First-principles data

formula  case  functional  remark  rhodium 3d5/2 electron binding energy below the Fermi level after calibration against a single experimental peak [eV]  Rh 3d5/2 BE shift from the substrate signal [eV]
bare Rh(111) surface  surface Rh atom (bonded to 9 Rh, and to C of the adsorbate; 0.1 Å above the adsorbate-free surface's top heavy atom; one of 2 alike) beside intact adsorbed CF2, coverage 1.01 × 10¹⁴ cm⁻²  PBEsol ΔSCF on r2SCAN+rVV10 geometries  its lab check passed, but had no case like this  307.03  -0.19